ordered ThHf₀.₅Zr₁.₅Se₃S₃ [No. 1]
functional: rev-vdW-DF2
formation enthalpy: -1.59 eV per atom

FeAl₂Ge [No. 194]
functional: r²SCAN
remark: the magnetic order is undecided
largest atomic magnetic moment: 0.14 Bohr magnetons
magnetization: 0.03 T
absolute spin polarisation at the Fermi level: 19 %
magnetic energy difference ΔE = E_other − E_FM (lowest-energy other order): 1 meV per magnetic atom

NaTa3O6 [Immm]
functional: r2SCANh
volume: 11.8 A^3/atom

Bi₂GeSe₅ [No. 14]
functional: PET-MAD, harmonic, on a structure that the potential relaxed and DFT didn't
frequency of the softest zone-centre optic mode with a machine-learning interatomic potential (negative when imaginary): 12 cm-1
highest Γ-point phonon frequency without LO-TO splitting (machine-learning potential): 318 cm-1
lowest cell-doubling zone-boundary phonon frequency (MLIP, imaginary modes shown as negative): 6 cm-1
most negative phonon frequency (MLIP, 0 if no imaginary modes): 0 cm-1
highest phonon wavenumber calculated with a machine-learning force field: 318 cm-1
average phonon frequency from a machine-learning interatomic potential: 118 cm-1

FePdGe2 [P21/m]
functional: r²SCAN
volume: 14.9 A^3/atom

Fe₆NiIr₃ [No. 160]
functional: r²SCAN
formation enthalpy: -0.13 eV per atom

chromium disilicide (CrSi₂) [No. 139]
functional: HSE
calculated electronic band gap: 0.00 eV
expt.: CrSi2 (hexagonal): band gap = 0.35 eV (indirect, optical measurements)

Mg2Ta2O5 [P-1]
functional: r²SCAN
theoretical density: 8.02 g/cm3
energy above the convex hull of competing phases: 62 meV per atom
atomization energy per atom: 6.49 eV per atom
total DOS at the Fermi energy: 0.02 per eV per atom

Al3O3N [R-3m]
functional: r²SCAN
formation enthalpy: -2.77 eV per atom

KNaHgSn(101̄) surface [No. 11]
functional: r2SCAN+rVV10
workfunction: 2.29 eV

Ti₄CrGa₃ [No. 140], u: 5.8, j: 0.76, double counting: fixed, bands: pbesol, kelvin: 600
functional: PBEsol+DMFT at 600 K with U = 5.8 eV, J = 0.76 eV and a fixed double counting, paramagnetic
band gap of the paramagnetic state from DMFT: 0.0 eV
largest persistent on-site moment along one axis in the paramagnetic DMFT solution: 2.53 Bohr magnetons
largest single-axis instantaneous local moment from dynamical mean-field theory: 3.22 Bohr magnetons

MnIrSi [Pnma], (101) surface
functional: r²SCAN
workfunction: 4.48 eV

Cs5CI4 [P-1], (100) surface
functional: r²SCAN
surface energy γ: 0.13 J/m²

YTi₄Mn₂(100) surface [No. 139]
functional: r²SCAN
surface energy γ: 1.64 J/m²

Cr₂Mn₃H₅ [No. 12]
functional: r²SCAN
volume: 7.1 A^3/atom

In₂SbSe₅ [No. 6], spin polarisation off
functional: r2SCAN+rVV10
volume: 27.8 A^3/atom

MnAl₁₂ [No. 204]
functional: r²SCAN
shear modulus: 66 GPa
elastic modulus (E): 156 GPa

Fe₆Al₉Ge [No. 99]
functional: r²SCAN
formation enthalpy: -0.19 eV per atom

Zr₃Fe₃Ga₂Si [No. 189]
functional: r²SCAN
volume: 16.0 A^3/atom

MnNiAs [F-43m]
functional: r²SCAN
shear modulus: 50 GPa
elastic modulus (E): 132 GPa

Au₃SbSe₄ [No. 2]
functional: r2SCAN+rVV10
volume: 24.5 A^3/atom

BaIn₂Se₄ [No. 97]
functional: r²SCAN
theoretical density: 5.08 g/cm3
atomization energy per atom: 3.66 eV per atom

YFeSi2 [Cmcm], (010) surface
functional: r²SCAN
surface energy γ: 1.49 J/m²

Cu3Co3Se8 [R-3m], double counting: fixed, bands: pbesol, kelvin: 600
functional: PBEsol+DMFT at 600 K with a fixed double counting, paramagnetic
band gap of the paramagnetic state from DMFT: 0.0 eV
DMFT mass enhancement: 1.10